First-principles data

Compound, Space group, Method, Remark, Spin magnetic moment of Dy [μB], lab value
hcp Dy, P63/mmc, vdW-DF3-opt2, 4f moments left out, 0.00, "ordered moment 9.5 μB (for Dy, same in ferromagnetic and helical states, neutron diffraction)"